Interstitial F in Ba3AlF9 (Pnma) (in the growth that favours it most) was studied in r2SCAN with HSE06 band edges, where its E_f(q = +1, EF = E_VBM) equals 0.41 eV, its E_f(q = 0, EF = E_VBM) equals 1.21 eV and its E_f(q = -1, EF = E_VBM) equals 3.44 eV.
Within r2SCAN with HSE06 band edges, Sn vacancy in SnTa2O6 (C2/c) (in the growth that favours it most) (remark: further charges may be stable) is found to have an E_f(q = -1, EF = E_VBM) of 3.24 eV and an E_f(q = -2, EF = E_VBM) of 3.85 eV.
A S antisite on the Ga site (S_Ga) in GaLu5S9 (No. 2) (in the growth that favours it most) was studied in r2SCAN with HSE06 band edges (remark: further charges may be stable), where its E_f(q = +3, EF = E_VBM) equals 0.44 eV, its E_f(q = +2, EF = E_VBM) equals 0.76 eV, its E_f(q = +1, EF = E_VBM) equals 1.02 eV, its E_f(q = 0, EF = E_VBM) equals 1.89 eV and its E_f(q = -1, EF = E_VBM) equals 3.33 eV.
Cr on the Sn site (Cr_Sn) in Ag2BeSe4Sn (No. 121) (in the growth that favours it most) was studied in r2SCAN+rVV10 with HSE06 band edges (remark: further charges may be stable), where its E_f(q = +2, EF = E_VBM) equals 1.94 eV, its E_f(q = 0, EF = E_VBM) equals 1.17 eV and its E_f(q = -1, EF = E_VBM) equals 1.81 eV.